Computed values

| crystal | symmetry | system | functional | frequency below which heat is carried in 100 nm grains (50%) [cm-1] | frequency below which heat is carried in 100 nm grains (90%) [cm-1] |
|---|---|---|---|---|---|
| zinc metavanadate | P-1, #2 | T = 300 K | r²SCAN | 73 | 325 |